amorphous InGaZnO4 of low density (5.53 g/cm³), O atom (bonded to 1 In, 1 Ga and 1 Zn; to 1 In, 1 Ga and 2 Zn without the defect; 2.73 Å from the defect) at an O vacancy (charge +2; the missing O was bonded to 2 In and 1 Ga; nearest metals In at 2.4 Å, In at 2.5 Å, Ga at 2.9 Å, Ga at 3.0 Å and Zn at 3.1 Å) by DFT-r2SCAN (remark: not checked against measurements; a learned potential made the glass; without the cell's charged background, about 0.2 eV higher per unit of positive charge; with the core hole its sign may differ) → ΔE_B(O 1s, initial state) with respect to the pristine-film O average 0.15 eV, initial-state ΔBE(O 1s) vs. the same atom without the defect 0.00 eV